At the MS-B86bl level, a neutral Ta vacancy defect (v$_{Ta}$) in TaHf$_{3}$N$_{4}$ (space group Pmm2) (32-atom simulation cell) shows a density of states N(E) averaged over approximately E$_{F}$ ± 0.4 eV of 0.271 states/eV per atom.

At the rev-vdW-DF2 level, a (001) film of Fe2Ir5Ni2 (about 11 Å thick (on the ordered crystal's own axes), with Ru for the outermost Fe) shows a workfunction of 5.49 eV.